Simulation summary

rVV10 gives the platinum palladium selenide PtPdSe₄ (C2/m) ((100) biaxial strain, ε = -0.75%) a V/N of 21.3 Å^3/atom.

MACE-MPA-0 (machine-learned potential) predicts that the potassium gallium tin sulfide KGaSnS₄ (I4̄) has a V/N of 29.7 Å^3/atom.

Stillinger-Weber (force field) predicts that ordered Cd₀.₂₅Zn₀.₅Hg₀.₂₅Se₀.₂₅Te₀.₇₅ (Cm) has a V/N of 29.4 Å^3/atom.

HSE06 predicts that Ca₂MnSeO₆ (I4/m) (remark: not the ground state) has a V/N of 11.0 Å^3/atom.